First-principles data

Crystal  System  Method  Remark  Thermochemical reaction threshold ΔE(0 K) [eV]
gas-phase dissociative ionization e⁻ + MoO2(Me-amd)2 → MoO2(Me-amd)⁺ + Me-amd + 2 e⁻  Me-amd: N,N'-dimethylacetamidinato  ωB97M-V//ωB97X-D3(BJ)  not checked against measurements  10.14
the gas-phase dissociative electron attachment e⁻ + TaCl2Br → TaCl2 + Br⁻  -  ωB97M-V//ωB97X-D3(BJ)  not checked against measurements; a ground state's spin is unsure  0.81
gas-phase electron-impact dissociative ionization MoCl2(CO)3 + e⁻ → Cl⁺ + MoCl(CO)3 + 2e⁻  -  ωB97M-V//ωB97X-D3(BJ)  not checked against measurements; a ground state's spin is unsure  16.06
F⁻ + OH⁺ ion-pair channel of gas-phase HOF under electron impact  -  B2GP-PLYP-D3(BJ)//ωB97X-D3(BJ)  not checked against measurements  11.43
dissociative (e,2e) ionization of gas-phase RuH(CO)3 to CO⁺ and neutral RuH(CO)2  -  B2GP-PLYP-D3(BJ)//ωB97X-D3(BJ)  not checked against measurements  15.73
electron-impact cracking of MoH(CO) gas to Mo(CO)⁺ + H + 2e⁻  -  r2SCAN-D4//ωB97X-D3(BJ)  not checked against measurements  9.34
gas-phase DEA reaction HfCl(NH2)3 + e⁻ → Hf(NH2)3 + Cl⁻  -  CCSD(T)//ωB97X-D3(BJ)  not checked against measurements  1.95
the gas-phase dissociative ionization e⁻ + Nb(NH2)5 → Nb(NH2)4 + NH2⁺ + 2 e⁻  -  r2SCAN-D4//ωB97X-D3(BJ)  not checked against measurements  13.86
gas-phase DEA channel HfCl3(OH) + e⁻ → HfCl3 + OH⁻  -  r2SCAN-D4//ωB97X-D3(BJ)  not checked against measurements  4.06
gas-phase dissociative ionization e⁻ + Ni(CO)2(SMe2) → Ni(CO)2 + Me2S⁺ + 2 e⁻  -  PBE0-D3(BJ)//ωB97X-D3(BJ)  not checked against measurements  9.61
gas-phase dissociative electron attachment e⁻ + InMeBr → InMe⁻ + Br  -  B2GP-PLYP-D3(BJ)//ωB97X-D3(BJ)  not checked against measurements  2.14
the gas-phase dissociative electron attachment e⁻ + Ru(CO)4(N2) → Ru(CO)4⁻ + N2  -  r2SCAN-D4//ωB97X-D3(BJ)  not checked against measurements  -1.69
the gas-phase dissociative electron attachment e⁻ + SeO2Br2 → SeOBr2 + O⁻  -  B2GP-PLYP-D3(BJ)//ωB97X-D3(BJ)  not checked against measurements  0.82
the gas-phase dissociative ionization e⁻ + toluene → C7H7⁺ (SMILES Cc1[c]cccc1) + H + 2 e⁻  -  ωB97M-V//ωB97X-D3(BJ)  -  12.65
the gas-phase dissociative electron attachment e⁻ + ZnF(OH) → ZnF + OH⁻  -  PBE0-D3(BJ)//ωB97X-D3(BJ)  not checked against measurements  2.39
the gas-phase dissociative ionization e⁻ + TiCl3(NEt2) → TiCl2(NEt2)⁺ (rearranged) + Cl + 2 e⁻  -  PBE0-D3(BJ)//ωB97X-D3(BJ)  not checked against measurements  11.35